compound; symmetry; theory; net magnetic moment [μB/atom]
Be2Si2AsP3; C2; r²SCANh; 0.0
BiMgSiF9; R3c; rev-vdW-DF2; 0.0
Y2CuP2; P63/mmc; DFT-r2SCAN; 0.0
Li3GaGe2; Cmcm; r²SCAN+rVV10; 0.0
Sc6AlB8O3; P-3m1; DFT-r2SCAN; 0.0
GdAuTi2O6; Pmc21; DFT-r2SCAN; 0.0
kesterite CuZn2InS4; -; DFT-HSE06; 0.0
InGa3Sb4; I-42m; DFT-r2SCAN; 0.0
LiCaMg4Pd; Cmcm; DFT-PBEsol; 0.0
Pb5Cu2Se6; R-3m; HSEsol; 0.0
ZnInAlO4; Cmcm; DFT-r2SCAN; 0.0
SrB2C8; Ima2; DFT-HSE06; 0.0